the gas-phase reaction CoCp2 + SiF(OSiH3)3 → CoCpF + Si(OSiH3)3(cyclo[CHCHCHCHCH]) (second reactant: a molecular model of a fluoride; surface modeled: silica) was studied in transition-state theory with Eckart tunneling on ωB97M-V//ωB97X-D3(BJ) (remark: not checked against measurements; needs a change of spin, so may be far slower; another path, which needs no crossing of spins, may set the rate), where its high-pressure-limit log10 reaction probability per collision at 100 °C on the quartet surface equals -25.0, its high-pressure-limit log10 reaction probability per collision at 200 °C on the quartet surface equals -21.1, its high-pressure-limit log10 reaction probability per collision at 300 °C on the quartet surface equals -18.5 and its high-pressure-limit log10 reaction probability per collision at 400 °C on the quartet surface equals -16.7. Within transition-state theory with Eckart tunneling on ωB97M-V//ωB97X-D3(BJ), gas-phase ligand exchange between WBr5 and SiH2I2 to form WBr4I and SiH2BrI (remark: not checked against measurements; strong spin-orbit coupling is left out) is found to have a log10 of the per-collision reaction probability at 100 °C in the high-pressure limit of -15.2, a log10 of the per-collision reaction probability at 200 °C in the high-pressure limit of -13.4, a log10 of the per-collision reaction probability at 300 °C in the high-pressure limit of -12.3 and a log10 of the per-collision reaction probability at 400 °C in the high-pressure limit of -11.4. gas-phase ligand exchange between MoI$_4$ and SiCl$_4$ to form MoClI$_3$ and SiCl$_3$I was studied in transition-state theory with Eckart tunneling on ωB97M-V//ωB97X-D3(BJ) (remark: not checked against measurements), where its log10 of the per-collision reaction probability at 100 °C in the high-pressure limit equals -20.6, its log10 of the per-collision reaction probability at 200 °C in the high-pressure limit equals -17.4, its log10 of the per-collision reaction probability at 300 °C in the high-pressure limit equals -15.3 and its log10 of the per-collision reaction probability at 400 °C in the high-pressure limit equals -13.8. the gas-phase ligand exchange WH(O)2Cl + SiH4 → WH2(O)2 + SiH3Cl was studied in transition-state theory with Eckart tunneling on ωB97M-V//ωB97X-D3(BJ) (remark: not checked against measurements), where its log10 of the per-collision reaction probability at 100 °C in the high-pressure limit equals -18.0, its log10 of the per-collision reaction probability at 200 °C in the high-pressure limit equals -15.1, its log10 of the per-collision reaction probability at 300 °C in the high-pressure limit equals -13.2 and its log10 of the per-collision reaction probability at 400 °C in the high-pressure limit equals -11.8. Within transition-state theory with Eckart tunneling on ωB97M-V//ωB97X-D3(BJ), the gas-phase protolysis Pt(MeCp)(CH3)Cl2 + HCl → Pt(MeCp)Cl3 + CH4 (remark: this method missed its lab check on rates) is found to have a log10 of the per-collision reaction probability at 100 °C in the high-pressure limit of -27.2, a log10 of the per-collision reaction probability at 200 °C in the high-pressure limit of -22.4, a log10 of the per-collision reaction probability at 300 °C in the high-pressure limit of -19.3 and a log10 of the per-collision reaction probability at 400 °C in the high-pressure limit of -17.0. the gas-phase abstraction Rh(Me-amd)(CO)2 + F → Rh(CH3NC(CH3)NCH2)(CO)2 + HF (Me-amd: N,N'-dimethylacetamidinate) was studied in transition-state theory with Eckart tunneling on ωB97M-V//ωB97X-D3(BJ) (remark: not checked against measurements; in ωB97M-V at 300 °C it's limited by collisions, so only an upper bound; a lower saddle may exist; overstated, as the saddle lies below the reactants), where its log10 of the per-collision reaction probability at 100 °C in the high-pressure limit equals 0.0, its log10 of the per-collision reaction probability at 200 °C in the high-pressure limit equals 0.0, its log10 of the per-collision reaction probability at 300 °C in the high-pressure limit equals 0.0 and its log10 of the per-collision reaction probability at 400 °C in the high-pressure limit equals 0.0. the gas-phase ligand exchange BHBr2 + SiH4 → BH2Br + SiH3Br was studied in transition-state theory with Eckart tunneling on ωB97M-V//ωB97X-D3(BJ) (remark: not checked against measurements), where its log10 of the per-collision reaction probability at 100 °C in the high-pressure limit equals -13.9, its log10 of the per-collision reaction probability at 200 °C in the high-pressure limit equals -11.8, its log10 of the per-collision reaction probability at 300 °C in the high-pressure limit equals -10.4 and its log10 of the per-collision reaction probability at 400 °C in the high-pressure limit equals -9.4. Within transition-state theory with Eckart tunneling on ωB97M-V//ωB97X-D3(BJ), CrO$_2$Cl$_2$(g) + HN(CH$_3$)$_2$(g) → CrO$_2$(N(CH$_3$)$_2$)Cl(g) + HCl(g) (remark: this method missed its lab check on rates) is found to have a log10 of the per-collision reaction probability at 100 °C in the high-pressure limit of -9.7, a log10 of the per-collision reaction probability at 200 °C in the high-pressure limit of -8.8, a log10 of the per-collision reaction probability at 300 °C in the high-pressure limit of -8.1 and a log10 of the per-collision reaction probability at 400 °C in the high-pressure limit of -7.7. the gas-phase ligand exchange WO(CH3)3F + Al(CH3)3 → WO(CH3)4 + Al(CH3)2F was studied in transition-state theory with Eckart tunneling on ωB97M-V//ωB97X-D3(BJ) (remark: not checked against measurements; a lower saddle may exist; overstated, as the saddle lies below the reactants), where its log10 of the per-collision reaction probability at 100 °C in the high-pressure limit equals -2.6, its log10 of the per-collision reaction probability at 200 °C in the high-pressure limit equals -3.3, its log10 of the per-collision reaction probability at 300 °C in the high-pressure limit equals -3.8 and its log10 of the per-collision reaction probability at 400 °C in the high-pressure limit equals -4.0. the reaction of Ta(CH$_3$O)$_4$(NH$_2$) with NH$_3$ to form Ta(CH$_3$O)$_3$(NH$_2$)$_2$ and CH$_3$OH in the gas phase was studied in transition-state theory with Eckart tunneling on ωB97M-V//ωB97X-D3(BJ) (remark: this method missed its lab check on rates), where its log10 of the per-collision reaction probability at 100 °C in the high-pressure limit equals -8.2, its log10 of the per-collision reaction probability at 200 °C in the high-pressure limit equals -7.5, its log10 of the per-collision reaction probability at 300 °C in the high-pressure limit equals -7.1 and its log10 of the per-collision reaction probability at 400 °C in the high-pressure limit equals -6.8. Within transition-state theory with Eckart tunneling on ωB97M-V//ωB97X-D3(BJ), the gas-phase ligand exchange Ru(Me-amd)2(CO)2 + AlCl3 → Ru(Me-amd)Cl(CO)2 + Al(Me-amd)Cl2 (Me-amd: N,N'-dimethylacetamidinate) (remark: not checked against measurements; in ωB97M-V at 300 °C it's limited by collisions, so only an upper bound; overstated, as the saddle lies below the reactants; the pair may be trapped as a complex) is found to have a log10 of the per-collision reaction probability at 100 °C in the high-pressure limit of 0.0, a log10 of the per-collision reaction probability at 200 °C in the high-pressure limit of 0.0, a log10 of the per-collision reaction probability at 300 °C in the high-pressure limit of 0.0 and a log10 of the per-collision reaction probability at 400 °C in the high-pressure limit of 0.0. gas-phase ligand exchange between IrHF$_5$ and AlH$_3$ to form IrH$_2$F$_4$ and AlH$_2$F was studied in transition-state theory with Eckart tunneling on ωB97M-V//ωB97X-D3(BJ) (remark: not checked against measurements; in ωB97M-V at 300 °C it's limited by collisions, so only an upper bound; needs a change of spin, so may be far slower; overstated, as the saddle lies below the reactants; a path in another spin may be far faster; strong spin-orbit coupling is left out), where its high-pressure-limit log10 reaction probability per collision at 100 °C on the quartet surface equals 0.0, its high-pressure-limit log10 reaction probability per collision at 200 °C on the quartet surface equals 0.0, its high-pressure-limit log10 reaction probability per collision at 300 °C on the quartet surface equals 0.0 and its high-pressure-limit log10 reaction probability per collision at 400 °C on the quartet surface equals 0.0. Within transition-state theory with Eckart tunneling on ωB97M-V//ωB97X-D3(BJ), the reaction of Pt(CH$_3$O)(CH$_3$)(CO)$_2$ with CH$_3$OH to form Pt(CH$_3$O)$_2$(CO)$_2$ and CH$_4$ in the gas phase (remark: this method missed its lab check on rates) is found to have a log10 of the per-collision reaction probability at 100 °C in the high-pressure limit of -31.9, a log10 of the per-collision reaction probability at 200 °C in the high-pressure limit of -26.5, a log10 of the per-collision reaction probability at 300 °C in the high-pressure limit of -22.8 and a log10 of the per-collision reaction probability at 400 °C in the high-pressure limit of -20.2. Within transition-state theory with Eckart tunneling on ωB97M-V//ωB97X-D3(BJ), the gas-phase reaction (C5H5)Ta(CO)4 + N$_2$H$_4$ → Ta(NH$_2$NH)(CO)$_4$ + C5H6 (remark: this method missed its lab check on rates) is found to have a log10 of the per-collision reaction probability at 100 °C in the high-pressure limit of -25.4, a log10 of the per-collision reaction probability at 200 °C in the high-pressure limit of -21.3, a log10 of the per-collision reaction probability at 300 °C in the high-pressure limit of -18.7 and a log10 of the per-collision reaction probability at 400 °C in the high-pressure limit of -16.7. Within transition-state theory with Eckart tunneling on ωB97M-V//ωB97X-D3(BJ), the gas-phase protolysis NbF5 + CH3C(O)OH → Nb(CH3C(O)O)F4 + HF (remark: this method missed its lab check on rates; overstated, as the saddle lies below the reactants) is found to have a log10 of the per-collision reaction probability at 100 °C in the high-pressure limit of -4.5, a log10 of the per-collision reaction probability at 200 °C in the high-pressure limit of -4.7, a log10 of the per-collision reaction probability at 300 °C in the high-pressure limit of -4.8 and a log10 of the per-collision reaction probability at 400 °C in the high-pressure limit of -4.9. the formation of PtH(CH$_3$)$_2$(OH)(CO) from Pt(CH$_3$)$_2$(CO) and H$_2$O by gas-phase oxidative addition was studied in transition-state theory with Eckart tunneling on ωB97M-V//ωB97X-D3(BJ) (remark: this method missed its lab check on rates; may be far slower at low pressure), where its log10 of the per-collision reaction probability at 100 °C in the high-pressure limit equals -19.8, its log10 of the per-collision reaction probability at 200 °C in the high-pressure limit equals -16.5, its log10 of the per-collision reaction probability at 300 °C in the high-pressure limit equals -14.4 and its log10 of the per-collision reaction probability at 400 °C in the high-pressure limit equals -12.8.